DFT results

With r²SCAN+rVV10, we obtain for Fm-3m Al(111) on Pm-3m K3AuO(110) a shortest interatomic distance across the interface of 3.49 Å and an interfacial dipole of 2.33 eV.

Calculations on cubic K2SiF6 (111) with a rhombohedral Bi (01-12) overlayer with r²SCAN+rVV10 yield a shortest interatomic distance across the interface of 3.49 Å and an interfacial dipole of 0.591 eV.